First-principles data

We ran RPBE on substitutional Si on the Zr sublattice paired with a single Zr vacancy in zirconium silicide ZrSi (Cmcm) (remark: the same calculation in r2SCAN missed its lab check on diffusion in compounds; a lower path may exist) and found that its migration energy along the c axis is 2.56 eV, its activation energy for diffusion along c (formation + migration), stoichiometric crystal at 300 °C is 7.38 eV and its E_m (∥ c) from the lowest metastable minimum on the path is 2.49 eV.
We ran DD-r²SCAN on Br_i migration in diamond-cubic Ge (Fd-3m) (path: the lowest for long-range travel, charge +1) and found that its activation energy for migration is 1.55 eV.